compound; space group; functional; remark; formation energy from the elements [eV per atom]; lab value
antimonselite (antimony selenide); -; SCAN; doubtful: it includes the strain energy of another functional's geometry; -0.24; formation enthalpy -127.7 kJ/mol (298 K)
CuAgGe2N2O2; Pm; MACE-MPA-0 (machine-learned potential); -; -0.57; -
MnCo2CuN; P4/mmm; optPBE-vdW; -; -0.08; -
Cs2MgPbS4; I-42m; r2SCAN+rVV10; -; -1.15; -
CaCrMnP2; I-4m2; SCAN+rVV10; doubtful: it includes the strain energy of another functional's geometry; -0.74; -
BeHg2Zn2Te5; R3m; GGA-PBEsol; -; -0.23; -
PdNiIn2; Fm-3m; MACE-MPA-0 (machine-learned potential); -; -0.28; -
CsTlTiCl5Br; Imm2; GGA-PBEsol; -; -1.63; -
CsMg4P3; P4/mmm; r2SCAN meta-GGA; -; -0.82; -
Pd4AgAu3; R-3m; r2SCAN+rVV10; doubtful: it includes the strain energy of another functional's geometry; -0.09; -
Co4HfZrGe4; Cmmm; r2SCAN meta-GGA; -; -0.38; -
BaCu4As2; R-3m; DFT-LDA; -; -0.36; -
MgYInSiO6; R3; r2SCAN meta-GGA; -; -2.86; -
Hf5ZrC2; C2/m; optB88-vdW; doubtful: it includes the strain energy of another functional's geometry; -0.47; -
La2PbTiO6; R-3; r2SCAN meta-GGA; -; -3.10; -
HfZrSe2Te2; P-3m1; r2SCAN+rVV10; doubtful: it includes the strain energy of another functional's geometry; -1.27; -
Ga2SiSe; I-42d; PET-OMAD-S+D3(BJ) (machine-learned potential); -; -0.19; -
Sn4CGe3; P-4m2; MS2; doubtful: it includes the strain energy of another functional's geometry; 0.38; -
Ra2LaFeO6; Fm-3m; HSE06 hybrid DFT; not the ground state; -2.32; -
InGa3PSb3; Cm; OFR2; -; 0.05; -
Ag2SnSTe2; P3m1; HSE06 hybrid DFT; -; -0.10; -
ZnAlSiN3; P21; r2SCAN+rVV10; -; -1.24; -
Ba4MgZn3Ge4; I-42m; r2SCAN meta-GGA; -; -0.56; -
Hg4SSeTe2; I-42m; HSE06 hybrid DFT; doubtful: it includes the strain energy of another functional's geometry; -0.24; -